Simulation summary

According to r2SCAN+rVV10, 6-atom Pt cluster on the TiN(111) surface terminated with a monolayer of NH substituting for the next N layer (most favorable adsorption geometry found, cluster unreacted with the surface) (remark: this method missed its lab check; a larger cell may hold a lower, longer shape; an idealized termination) has a formation energy per atom relative to the bulk metal of 2.16 eV and an average binding energy per atom of the supported cluster, free-atom reference (positive = bound) of 3.95 eV.
According to rev-vdW-DF2, the cleavage of adsorbed SiBr2I2 into adsorbed SiBrI2 and one Br adatom on the Si-terminated (021) face of TiSi2 in the C49 structure (lattice constants ordered a < c < b) (remark: not checked against measurements; the surface itself rearranges; an adsorbate has partly split) has a reaction energy E_rxn, non-interacting separate adsorbates of -1.78 eV.
At the LAK on r2SCAN geometries level, an O atom (bonded to 3 Ga; 2.54 Å from the defect) at interstitial H (charge -1; as a hydroxyl; nearest metals Ga at 2.4 Å, Ga at 2.4 Å, Ga at 2.8 Å, Ga at 3.2 Å and Ga at 3.4 Å) in amorphous Ga2O3 (remark: such values missed their lab check; a learned potential made the glass; metals trap two of the electrons, and in HSE06 such forms are almost never as stable as charge +1; includes a lasting rearrangement of the glass) shows a ¹⁷O QCC (C_Q) of 5.00 MHz.
At the G0W0@r2SCAN + r2SCAN relaxation energies level, a Cl_F center in rutile magnesium fluoride in #136 (remark: an unsure finite-size correction; the carriers may be the host's own; a charge may not be stable; the host's gap may be too narrow; not converged with the cell's size; not checked against measurements) shows a (+2/+1) CTL above the VBM of 2.14 eV.
At the r2SCAN+rVV10 level, the etch step (*Ge)2(*SiCl)GeCl + HCl(g) → (*Ge)2GeCl2 + *SiHCl (HCl breaking the Ge-Si dimer bond) on Si0.5Ge0.5(100)-(2×1):Cl (one Cl per dimer atom) (initial coordination shell of Ge: Cl at 2.16 Å, two Ge at 2.44 and 2.45 Å, Si at 2.47 Å, rupture of the 2.47 Å bond, supercell area 1.22 nm²) (remark: one random arrangement of the alloy) shows a barrier ZPE correction (referenced to the adsorbed initial state) of -0.06 eV, a zero-point energy correction to the TS energy with respect to the isolated reactants of -0.03 eV, a zero-point energy correction to the adsorption energy prior to reaction of 0.03 eV and a ΔZPE_rxn (separated reactants → product) of 0.07 eV.
At the DFT-PBEsol level, interstitial C at the asymmetric 22° grain boundary (10 -9 -1 7)/(5 -11 6 7) in hcp Ru (site ranked 1 of 101 from the most stable by a learned potential, 0.84 solute atoms per nm²) (remark: not checked against measurements; the solute changed the boundary's structure; may depend on the cell's size) shows a solute segregation energy with respect to the most stable solute site in bulk Ru (negative for attraction) of -1.92 eV.
At the ωB97M-V//ωB97X-D3(BJ) level, the gas-phase reaction Si(CH3)3(N(CH3)2) + cyclo[OSiH2OSiH2] → Si(CH3)3(OSiH2OSiH2N(CH3)2) (second reactant: a molecular model of a siloxane ring of two Si; surface modeled: silica) (remark: not checked against measurements) shows a ΔrH(298 K) of -161.3 kJ mol⁻¹, a ΔG of reaction at 100 °C and 1 bar of -104.4 kJ mol⁻¹, a ΔG of reaction at 200 °C and 1 bar of -87.6 kJ mol⁻¹, a ΔG of reaction at 300 °C and 1 bar of -70.7 kJ mol⁻¹ and a ΔG of reaction at 400 °C and 1 bar of -53.7 kJ mol⁻¹.
According to HSE06 on r2SCAN geometries, an O atom (bonded to 1 In, 2 Ga and 1 Zn; 2.68 Å from the defect) at an O vacancy holding two H (charge 0; as two H on metals; the missing O was bonded to 2 Ga and 1 Zn; nearest metals Ga at 1.9 Å, Zn at 2.1 Å, Ga at 2.5 Å, Ga at 3.1 Å and Zn at 3.4 Å) in amorphous InGaZnO4 (remark: such values missed their lab check; a learned potential made the glass) has a ¹⁷O QCC (C_Q) of 3.16 MHz.
According to ωB97M-V//ωB97X-D3(BJ), the gas-phase dissociative ionization e⁻ + Re(NMe2) → Re⁺ + NMe2 + 2 e⁻ (remark: not checked against measurements) has a thermochemical threshold at 0 K of 10.14 eV.
According to ωB97M-V/C-PCM//B3LYP-D4, the HF + GeH(OH)(GeH3)2 reaction yielding GeH4 + GeHF(OH)(GeH3) in water (solutes in molecular (undissociated) form, 1 M in pure water, implicit solvation only) (remark: checked against only a few measurements) has a reaction free energy at 25 °C of -47.0 kJ mol⁻¹.
According to transition-state theory on HSE06-D3(BJ)//r2SCAN+rVV10, bis(acetylacetonato)dioxomolybdenum adsorbed on amorphous Ta2O5 with 4.7 OH per nm² (1.27 nm² cell) (remark: not checked against measurements; one patch of a glass that a learned potential made; the slab has a lower form) has an Arrhenius desorption activation energy of the intact molecule at 250 °C of 2.00 eV, a log10 of the rate constant for non-dissociative desorption in s⁻¹ at 150 °C of -2.2, a log10 of the rate constant for non-dissociative desorption in s⁻¹ at 250 °C of 2.3, a log10 of the rate constant for non-dissociative desorption in s⁻¹ at 350 °C of 5.4 and a log10 of the rate constant for non-dissociative desorption in s⁻¹ at 450 °C of 7.6.
At the DFT-r2SCAN level, an O atom (bonded to 1 In and 2 Ga; 3.15 Å from the defect) at an O vacancy (charge +2; the missing O was bonded to 1 In, 1 Ga and 1 Zn; nearest metals Zn at 2.1 Å, Ga at 2.4 Å, In at 2.5 Å, In at 3.0 Å and Zn at 3.0 Å) in a-InGaZnO (In:Ga:Zn = 4:2:3) (remark: not checked against measurements; a learned potential made the glass; without the cell's charged background, about 0.2 eV higher per unit of positive charge; with the core hole its sign may differ) shows an initial-state ΔBE(O 1s) vs. the O mean in the defect-free film of 0.10 eV and an initial-state O 1s core-level shift (CLS) from the same atom's binding energy in the pristine structure of -0.10 eV.